Calculated properties

When SnSb2S2Te2 (R-3m) is calculated with LDA (remark: doubtful: the average over energy may be far from the value at the Fermi level itself, and can even change the other way), the near-Fermi-level density of states (DOS, window half-width ≈ 0.4 eV) is 0.352 states/eV per atom.
We ran HSE06 on InBAl$_{8}$As$_{6}$Sb$_{4}$ (Pm) (remark: doubtful: it includes the strain energy of another functional's geometry) and found that its ΔH$_{mix}$ relative to BAl$_{4}$As$_{3}$Sb$_{2}$ (R3m) and InAl$_{4}$As$_{3}$Sb$_{2}$ (R3m) is -12.52 meV/atom.
We ran B3LYP on SnGe$_{3}$Se$_{2}$Te$_{2}$ (R3m) and found that its calculated largest eigenvalue gap in the neighborhood of the Fermi level is 1.263 eV and its calculated gap between the highest occupied and lowest unoccupied levels is 1.263 eV.
We ran PBEsol on a (100) slab of TiTa$_{2}$Nb$_{2}$N$_{5}$ (titanium tantalum niobium nitride) (C2/m) (13.9 Å film) and found that its workfunction is 3.35 eV.
When the (010) surface of TaAl (Cmmm) (14.8 Å film) is calculated with PET-OMat-S (machine-learned potential), the surface energy σ is 1.87 J m⁻².
We ran r2SCAN on the $\mathrm{Bi_{Sn}}$ defect in SnSiO$_{4}$ (Cmmm) (under +2% of biaxial strain in the (001) plane ({001} on the underlying tetragonal axes), 1 in 4) (remark: doubtful) and found that its total spin magnetic moment of the cell is 0.451 μ_B and its largest atomic spin magnetic moment is 0.080 μ_B.
When a neutral Ga vacancy in wurtzite GaN (P63mc) (36-atom cell, Ga-rich) is calculated with PET-OMat-S (machine-learned potential), the energy of formation is 7.16 eV.
We ran PBEsol on SnGe$_{2}$O$_{6}$ (C2) and found that its calculated largest eigenvalue gap in the neighborhood of the Fermi level is 2.598 eV and its calculated gap between the highest occupied and lowest unoccupied levels is 2.598 eV.